Task: estimate the r2SCAN result for lithium neodymium oxide (LiNdO2) [P2_1/c, monoclinic].
Answer: ρ 6.15 g/cm^3 and E_compound − E_competing phases -9 meV per atom

Task: estimate the r2SCAN result for titanium niobium carbide (TiNb2C) [Cmmm, orthorhombic].
Answer: ρ 6.75 g/cm^3, E_compound − E_competing phases 161 meV per atom, E_coh per atom 6.65 eV/atom and N(E_F) 0.61 per eV per atom

Q: What does r2SCAN give for SnWO4 [Pnna]?
A: The ρ is 7.36 g/cm^3, the E_compound − E_competing phases is 2 meV per atom and the E_coh per atom is 5.79 eV/atom.

Task: estimate the optB86b-vdW result for ordered ZnSe0.8S0.2 [I-4, tetragonal].
Answer: ρ 5.03 g/cm^3 and E_compound − E_competing phases 3 meV per atom

Q: What does r2SCAN give for chalcopyrite As2GeMg?
A: The ρ is 4.16 g/cm^3, the E_compound − E_competing phases is 8 meV per atom and the E_coh per atom is 3.19 eV/atom.

Q: What does r2SCAN give for BBrO3Pb2 [P321, trigonal]?
A: The ρ is 6.27 g/cm^3, the E_compound − E_competing phases is -23 meV per atom and the E_coh per atom is 4.88 eV/atom.

Task: estimate the r2SCAN+rVV10 result for ordered Hg0.5Cd0.5Te0.5Se0.5 [R3m, rhombohedral].
Answer: ρ 6.83 g/cm^3, E_compound − E_competing phases 41 meV per atom and E_coh per atom 2.22 eV/atom

Task: estimate the r2SCAN+rVV10 result for niobium sulfide (Nb3S2) [I4/mmm, tetragonal].
Answer: ρ 6.61 g/cm^3, E_compound − E_competing phases 69 meV per atom, E_coh per atom 6.18 eV/atom and N(E_F) 0.41 per eV per atom